Ga2Te2Se [Cc] by r2SCAN+rVV10 (remark: without LO-TO splitting) -> top zone-centre optical mode 248 1/cm
GeP [R-3m] by r2SCAN+rVV10 -> DOS-weighted average phonon frequency ω$_{av}$ 241 1/cm, Debye temp. (from avg. phonon frequency) 463 K, largest phonon DOS gap 75 1/cm, zero-point vibrational energy 44.9 meV atom⁻¹, constant-volume specific heat capacity at 298 K 0.421 J g⁻¹ K⁻¹